DFT results

crystal, symmetry, case, measured, method, remark, me* [m₀]
Mg2GeS4, Fd-3m, -, -, HSEsol, -, 0.19
C₁₀H₉N₃, P1̄, P = 2 GPa, -, optB88-vdW, -, 6.93
ClMg₂N, R3̄m, -, -, r2SCAN meta-GGA, -, 0.26
MgCdZn4Se6, P3m1, "-2.25% uniaxial strain along [1-100], other dimensions held", -, HSE06 hybrid DFT, -, 0.14
Br₅RbZn₂, C2, -, -, GGA-PBEsol, -, 0.34
AsF₃O₄Sn₃, R3, -, -, GGA-PBEsol, -, 0.95
InNaS₂, I4̄2d, -, -, r²SCAN+rVV10, -, 0.29
BiC₃LuN₆, R3, (0001) plane strained biaxially by -1%, -, LAK, doubtful, 1.37
AgCdInSe₃, Cc, -, -, r2SCAN meta-GGA, -, 0.06
cubic KO₃Ta, -, (110) plane strained biaxially by +1%, "unstrained KO3Ta (perovskite, Pm-3m): electron mass 0.69 m_e", r²SCAN-L, -, 0.43
C18H8B2N4O4, P-1, at 2 GPa, -, r²SCAN+D3(BJ), doubtful: two programs disagree under rVV10, 2.15
AsCCl, I4mm, -, -, MVS, -, 1.34
N₆Zn, C2, P = 6 GPa, -, GGA-PBEsol, -, 0.90
O₃W, P4̄2₁m, (110) plane strained biaxially by +1.5%, "unstrained O3W (P21/c): electron mass 0.9 m_e (298 K, approximate value)", LAK, doubtful, 0.39
double perovskite GeLa₂MgO₆, -, (0001) plane strained biaxially by -2%, -, HSE06 hybrid DFT, -, 0.92
AlCl₂Ge₈H₁₉N₂, P2₁, -, -, vdW-DF3-opt2, -, 1.44